{"formula": "Rb4Au2SbBi", "sg": "Amm2", "case": "Mn substituting for Au, 1 in 8", "xc": "DFT (PBEsol)", "computed maximum bandgap in the neighbourhood of the Fermi energy [eV]": 0.327, "computed occupied-unoccupied gap [eV]": 0.138}
{"formula": "Fe4RuSi7", "sg": "Amm2", "case": "far pair", "xc": "hybrid DFT (HSE06)", "density of electronic states g(E) within roughly 0.4 eV on either side of the Fermi level [states/eV per atom]": 0.349}